Calculations on a Hf substitutional on B (HfB) in cubic BAs (relaxed off-site Hf configuration, +1 charge state) with r2SCAN yield an interatomic distance from Hf to each of its 3 nearest As among the neighbours of Hf and of its original site of 2.42 Å, a Hf–As stretching force constant for the 3 nearest As atoms among the neighbors of Hf and of its initial site of 16.2 eV/Å², an interatomic distance from Hf to each of its 3 nearest B among the neighbours of Hf and of its original site of 2.67 Å, a Hf–B stretching force constant for the 3 nearest B atoms among the neighbors of Hf and of its initial site of 1.5 eV/Å², a hafnium–arsenic separation for the 4th closest As in the combined coordination environment of Hf and its unrelaxed site of 2.88 Å and a stretching constant k(Hf–As) for the 4th nearest As among atoms neighboring Hf or its starting site of 2.4 eV/Å².

Calculations on a Hf substitutional on Al (HfAl) in B3 AlAs (in the q = +1 charge state) with r2SCAN yield a radial distance R of the 4 nearest As atoms from Hf of 2.57 Å and a harmonic hafnium–arsenic stretch constant for the 4 closest arsenic atoms of 8.7 eV/Å².